Computed values

Ir2Zr2Mg in #139 by r²SCAN → volume 17.6 Å³/atom
AgTbSe2 in #109, neutral selenium vacancy (VSe), μ_Se at the Se-rich limit by HSE → formation energy 2.51 eV
Ir16Hf15YbLa8 in #115 by r²SCAN → net magnetic moment 0.00 μB/atom
BiRhCa in #62, (100) face by r²SCAN+rVV10 → work function 4.10 eV
L11 CuNi in #166 by r²SCAN → volume 10.9 Å³/atom
Ge4SeS3 in #2 by r²SCAN+D4 → exfoliation energy 26.7 meV/Å², depth of a free layer's highest filled level below the vacuum's 5.297 eV, net moment of a free layer 0 μB per nm², calculated excess of a free layer's least direct gap over its band gap 0.03 eV, calculated excess of a free layer's band gap over the crystal's 0.69 eV
Mg2Pt in I4/mcm, (110) surface by r²SCAN → work function 3.47 eV
MgBi2Ba3O9 in #164 by r²SCAN+rVV10 → volume 14.6 Å³/atom